Calculated properties

## amorphous In-Ga oxide (In:Ga = 1:2), O atom (bonded to 1 In and 2 Ga; 2.79 Å from the defect) at an O vacancy holding one H (charge -1; as H on metal; the missing O was bonded to 2 In and 1 Ga; nearest metals Ga at 1.6 Å, In at 2.4 Å, In at 2.5 Å, Ga at 3.2 Å and Ga at 3.4 Å)
r²SCAN results
remark: such values missed their lab check; a learned potential made the glass; metals trap two of the electrons, and in HSE06 such forms are almost never as stable as charge +1; includes a lasting rearrangement of the glass
quadrupole coupling C_Q of ¹⁷O: 5.17 MHz
field-gradient asymmetry η: 0.10

## hydroxylated α-Al2O3(1-102), with 4.1 terminal OH and 4.1 bridging OH per nm², after adsorbing 1.6 HCl per nm², cell area 1.22 nm²
HSE06//r²SCAN+rVV10 results
remark: the starting surface has a lower form
highest occupied level of the slab's upper half (relative to vacuum): -7.69 eV
lowest unoccupied level of the slab's upper half (relative to vacuum): -1.29 eV

## the aqueous cleavage of the Si-O bond of Si(CH2OH)(OH)2-OSiH3 (a cluster model of a low-k film or a silane's monolayer) by F⁻, 3 further explicit waters, etchant at 1 mol/L, associative path
r²SCAN-D4/SMD//B3LYP-D4 results
remark: this method missed its lab check
Gibbs energy barrier at 25 °C (largest rise from the reactants or any minimum reached first): 43.2 kJ/mol
log10 of the Eyring rate per bond in s⁻¹ (25 °C, 1 mol/L of etchant): 5.2

## zircon-type ZrSiO<sub>4</sub>, N<sub>O</sub>-P<sub>Si</sub> pair, charge +1, spin 1/2, about Cs symmetry, nucleus: Zr with 7 O at 2.09 to 2.30 Å and 1 N at 2.26 Å, 2.26 Å from the atom with the most spin
HSE results
remark: the isotropic part lacks core polarization
axial ⁹¹Zr hyperfine coupling b (A∥ = a + 2b): 0.96 MHz

## SiO<sub>2</sub>/Si(001) (model 3), Si atom (bonded to 1 H at 1.48 Å and 3 Si at 2.32 to 2.33 Å; bonded to the added H; 2.1 Å into the Si from the interface) at a Si vacancy with added 2 H (charge -1; spin moment 1 μB; 3.4 Å into the Si from the interface) in a stack
PBEsol ΔSCF on HSE06 geometries results
remark: atoms' shifts narrowly missed their lab check; one small model of the interface; the mean of any spin-split line; the frozen core made Si's shifts 12% too large in test molecules
core-level Si 2p binding-energy shift (relative to the mean line inside the Si without the defect): -0.50 eV

## cubic Al<sub>3</sub>Sc (scandium trialuminide) (Pm-3m), Ca<sub>Al</sub>, rich limits from the elemental reference phases or the onset of spontaneous vacancy formation, neglecting secondary compound phases
PBEsol on r²SCAN geometries results
remark: not checked against measurements
solution energy (Al-rich, Ca from bulk Ca): 1.96 eV
solution energy (Sc-rich, Ca from bulk Ca): 1.33 eV

## clean Si(001)-2×1 terminated by a monolayer of Sb, neutral Bi atom on Si's site, surface supercell of 2.36 nm²
RPBE//r²SCAN+rVV10 results
remark: r2SCAN+rVV10 missed its lab check; includes a rearrangement of the surface
segregation energy from the ninth atomic layer to the second atomic layer (negative if favourable): -0.61 eV
segregation energy from the ninth atomic layer to the third atomic layer (under a dimer row) (negative if favourable): 0.18 eV
segregation energy from the ninth atomic layer to the fourth atomic layer (under a dimer row) (negative if favourable): 0.14 eV

## a-GaZnO (Ga:Zn = 2:1), Ga atom (with a share of the trapped electrons; neighbours O at 1.88, 1.89 and 1.95 Å; nearest metal Ga at 2.62 Å; 1.5 Å from the defect) at an O vacancy (charge 0; the missing O was bonded to 2 Ga and 1 Zn; nearest metals Ga at 1.5 Å, Ga at 1.5 Å, Zn at 2.3 Å, Ga at 2.9 Å and Ga at 3.3 Å)
r²SCAN ΔSCF results
remark: not checked against measurements; a learned potential made the glass
core-level Ga 2p binding-energy shift (relative to its element's mean in the defect-free film): -0.30 eV

## bare monoclinic ZrO2(-111), ordered monolayer of the carboxylic acid C8H8O2 (R-COOH → RCOO* + H*, R = benzyl, H* on a surface anion), 4.51 molecules per nm², 2 per cell
BEEF-vdW on rev-vdW-DF2 geometries results
remark: this kind of calculation missed its lab check; such changes were mostly too negative
change in work function on coating (the step in the vacuum level, with no band bending): -0.64 eV

## single Ag atom adsorbed at an A-type, square-microfaceted step of Au(111)
r²SCAN+rVV10 results
remark: this method missed its lab check on barriers
hopping barrier on the upper terrace: 0.106 eV
hopping barrier along the step's foot: 0.378 eV
barrier for descending the step by a hop, from its upper edge: 0.330 eV
Ehrlich-Schwoebel barrier by a hop (descent saddle less terrace saddle): 0.197 eV
barrier for descending the step by exchange, from its upper edge: 0.265 eV
Ehrlich-Schwoebel barrier by exchange (descent saddle less terrace saddle): 0.133 eV

## initial complex of NiCl<sub>2</sub> with Zn(C<sub>2</sub>H<sub>5</sub>)<sub>2</sub> on the gas-phase ligand-exchange pathway to Ni(C<sub>2</sub>H<sub>5</sub>)Cl + Zn(C<sub>2</sub>H<sub>5</sub>)Cl, on the triplet surface
ωB97X-D3(BJ) results
entropy at 298 K and 1 bar relative to the separated reactants: -132.9 J/(mol K)
Cl-Zn distance (additional bond between the two reactants): 2.41 Å
Cl-Zn Mayer bond order (additional bond between the two reactants): 0.45
total Hirshfeld charge on the first reactant's atoms: -0.30 e
net spin population on the first reactant's atoms: 1.03

## interstitial H near the interface of HfO2 on GaN(0001), 1.1 Å into the amorphous HfO2 from interface 1, the Ga face, (0001), of GaN against HfO2, bonded to 1 O at charge +1, bonded to 1 Ga + 1 Hf at charge -1
HSE results
remark: one site in one model
net spin moment (charge state +1): 0.00 μB
length of the H atom's shortest bond, to O (charge state +1): 0.999 Å
intrinsic atomic orbital (IAO) charge of the H atom (charge state +1): 0.38 e

## ligand-exchange intermediate for Hf(CH<sub>3</sub>)Cl<sub>3</sub>(g) + Al(CH<sub>3</sub>)<sub>3</sub>(g) → Hf(CH<sub>3</sub>)<sub>2</sub>Cl<sub>2</sub>(g) + Al(CH<sub>3</sub>)<sub>2</sub>Cl(g), singlet, with both the reactant and the product bonds
ωB97X-D3(BJ) results
entropy at 298 K and 1 bar relative to the separated reactants: -187.8 J/(mol K)
Hf-Al distance (additional bond between the two reactants): 2.78 Å
Hf-Al Mayer bond order (additional bond between the two reactants): 0.16
Hf-C distance (additional bond between the two reactants): 2.62 Å
Hf-C Mayer bond order (additional bond between the two reactants): 0.35
total Hirshfeld charge on the first reactant's atoms: -0.12 e

## gaseous Se(NCO)2, name: bis(isocyanato)selenium
binary-encounter-Bethe (BEB) theory on G0W0 levels//ωB97X-D3(BJ) results
remark: not checked against measurements
electron energy at the peak of the ionization cross section: 84 eV

## amorphous 2:3:1 indium-gallium-zinc oxide, In atom (bonded to 4 O; to 5 O without the defect; 3.90 Å from the defect) at an O vacancy (charge 0; the missing O was bonded to 1 In, 1 Ga and 2 Zn; nearest metals Ga at 1.3 Å, Zn at 1.8 Å, Zn at 1.9 Å, In at 2.4 Å and In at 3.3 Å)
LAK on r²SCAN geometries results
remark: such values missed their lab check, which had only other elements; a learned potential made the glass
quadrupole coupling C_Q of ¹¹⁵In: 651 MHz

## an O vacancy with added 2 H near the interface of Al2O3 on As-terminated GaAs(001), 1.8 Å into the amorphous Al2O3 from interface 1, the upper As-terminated (001) face of GaAs against Al2O3
r²SCAN results
remark: one site in one model; a metastable level in HSE06; the passivant doesn't stay bonded at the defect; its depth differs with its charge; the same calculation in HSE06 missed its lab check
transition level above valence band of GaAs (+2/+1): 0.34 eV

## otherwise adsorbate-free Ge(001)-(2×1), reaction SnH3* → SnH2* + H* (decomposition of an adsorbed fragment; the group's H moves to a surface Ge atom that is two bonds from its site, and its Sn atom bonds to a surface Ge atom that is two bonds from its site) at the two atoms of one dimer (Ge-SnH3 and Ge-H), surface supercell of 2.56 nm²
r²SCAN+rVV10 results
remark: a state with two lone dangling bonds may have a lower, spin-polarized form
zero-point correction to the reaction energy: 0.02 eV

## bare Si<sub>0.5</sub>Ge<sub>0.5</sub>(001)-2×1, band of the Si-H stretch of SiH3 bonded to Si (the higher in wavenumber of 2 such; 2 modes per cell) at the reacting site after the step Si2H6(g) → Si2H5* + H* (at the two atoms of one dimer (bare Si and bare Si)), simulation cell of 2.5 nm²
GGA-PBEsol results
remark: not checked against measurements; the product may have lower forms; rough, from few k-points
infrared intensity (per cell, summed over both in-plane directions): 31 km/mol

## PtSe<sub>2</sub>-supported PtSSe layer (Se-Pt-S upward) in AbC AcB registry, sites labeled bottom to top, uppercase for anions and lowercase for cations, strained to the same lattice parameter
LDA results
remark: not checked against measurements
valence band maximum relative to the vacuum above: -5.838 eV
conduction band minimum relative to the vacuum above: -5.258 eV

## alpha-quartz silicon dioxide (P3<sub>2</sub>21), Va<sub>O</sub>-Va<sub>O</sub> pair, total magnetic moment 1 μB for q = +1 and 0 μB for q = 0, metastable configuration at q = 0
HISS results
remark: one charge is never the lowest (negative U); such values missed their lab check
relaxation energy (charge +1, from the geometry of charge 0): 1.35 eV
Huang Rhys factor (charge +1, from the geometry of charge 0): 30
effective phonon energy (charge +1, along the +1/0 configuration coordinate): 38 meV
relaxation energy (charge 0, from the geometry of charge +1): 1.37 eV
Huang Rhys factor (charge 0, from the geometry of charge +1): 27
effective phonon energy (charge 0, along the +1/0 configuration coordinate): 43 meV

## hexagonal TaN (tantalum mononitride) (P-62m), Li diffusion by exchange with a vacancy, substitutional on the Ta site, paired with a Ta vacancy, chemical potentials limited by the elemental phases or spontaneous vacancy formation, competing compounds neglected
RPBE on r²SCAN geometries results
remark: the same calculation in r2SCAN missed its lab check; may not be converged with the cell's size; a structure wasn't relaxed in its final electronic state; diffusion in real samples may be far faster
activation energy of diffusion with equilibrium vacancies (Ta-rich): 6.47 eV
activation energy of diffusion with equilibrium vacancies (N-rich): 4.51 eV

## amorphous 3:1:1 indium-gallium-zinc oxide, O atom (of a hydroxyl; neighbours Ga at 1.93 Å (which has 5 O), Ga at 2.11 Å (6 O), In at 2.62 Å (6 O); H at 0.982 Å; 0.98 Å from the defect) at interstitial H (charge +1; as a hydroxyl; nearest metals Ga at 2.4 Å, In at 2.6 Å, Ga at 2.6 Å, In at 2.9 Å and In at 2.9 Å)
HSE06 on r²SCAN geometries results
remark: such values missed their lab check; a learned potential made the glass
quadrupole coupling C_Q of ¹⁷O: -4.59 MHz
field-gradient asymmetry η: 0.89

## Y<sub>2</sub>O<sub>3</sub>(111) (bixbyite, hydroxylated, bridging OH: 3.1 nm⁻²), Ti atom (in C6H18N3Ti; bonded to 3 N, and to O of the surface) of the adsorbed product of the step O-H* + Ti(NMe2)4 → O-Ti(NMe2)3* + HNMe2, adsorbed at a surface density of 0.52 × 10¹⁴ per cm²
HSE06 ΔSCF on r²SCAN+rVV10 geometries results
remark: not checked against measurements; the product may have lower forms; less sure, as electrons probably drifted into a level that the hole pulls down; less sure for a transition metal in a compound
core-level Ti 2p3/2 binding-energy shift (relative to Ti bonded to 4 N in gaseous Ti(NMe2)4): -0.31 eV

## F-terminated monoclinic HfO<sub>2</sub>(001) (7.6 bridging F/nm²), C atom (bonded to H, 2 C and Ru; one of 7 alike) of intact adsorbed Ru(EtCp)2, adsorbed at a surface density of 0.95 × 10¹⁴ per cm²
PBEsol ΔSCF on r²SCAN+rVV10 geometries results
remark: not checked against measurements; one of several forms of this termination; the surface is metastable, as it has a lower form
core-level C 1s binding-energy shift (relative to C bonded to H, 2 C and Ru in gaseous Ru(EtCp)2, a mean over 7 such atoms): 0.06 eV